crystal; space group; functional; remark; magnetization M [Bohr magnetons per atom]
trigonal ordered Ba0.5Sr0.5Pb3; P3m1, #156; r²SCAN; -; 0.0
monoclinic Hf2NiGa3; Cm, #8; r²SCAN; -; 0.0
rhombohedral Mn5Ni8Sn3; R-3m, #166; r²SCAN; -; 1.4
tetragonal BaO2; -; r²SCAN; -; 0.0
PdAs2; Pa-3; r²SCAN; -; 0.0
tetragonal Cu3SiTe4; I-42m, #121; r2SCAN+rVV10; -; 0.0
monoclinic La4CoSn; C2/m, #12; r²SCAN; the magnetic order is undecided; 0.1
tetragonal Nb5Sb4; I4/m, #87; r²SCAN; -; 0.0
rhombohedral TlInS2; R-3m, #166; r²SCAN; -; 0.0
Hf3RhC2; P63/mmc; r²SCAN; -; 0.0
tetragonal MgZrGa2; P4/mmm, #123; r²SCAN; -; 0.0
rhombohedral Sc2O3; R-3c, #167; r²SCAN; -; 0.0
2H-CuAlO2; P6_3/mmc, #194; r²SCAN; -; 0.0
hexagonal Cu3Sn; P6_3/mmc, #194; r²SCAN; -; 0.0
Mn2FeAl3; P4/mmm; r²SCAN; -; 0.5
Cs2MgSn; Cmcm; r²SCAN; -; 0.0